Simulation summary

PBE0-D3(BJ) on r2SCAN+rVV10 geometries predicts that one He atom in Si52N56H16 model of Si-rich a-SiN:H with 13% hydrogen content (lowest-energy site in one cell, centered 2.52 Å from the nearest atom of the pristine glass, shortest contact He–H 2.56 Å) (remark: not checked against measurements; the glass is a bond-switching model) has a binding energy of the dissolved species in the host (free gas as zero, negative if bound) of -0.03 eV.